Simulation summary

Sr₃Bi₂Fe₂O₉ (Imm2, no. 44); r²SCAN; magnetic moment: 0.00 μB per atom
Si₂P₂Se (Cmc2₁, no. 36); r²SCAN; magnetic moment: 0.00 μB per atom
KAuTe (P6₃/mmc, no. 194); rev-vdW-DF2; magnetic moment: 0.00 μB per atom
KF (Fm-3m); r2SCAN+rVV10; magnetic moment: 0.00 μB per atom
Yb₂GaTaO₆ (P2₁/c, no. 14); GGA-PBE; magnetic moment: 0.00 μB per atom
Eu8Cl15F (P21/m); r2SCAN+rVV10 (remark: the magnetic order is undecided); magnetic moment: 2.33 μB per atom
UZrN2 (R-3m); GGA-PBE; magnetic moment: 0.00 μB per atom
GdYAl₄ (F4̄3m, no. 216); r²SCAN; magnetic moment: 1.31 μB per atom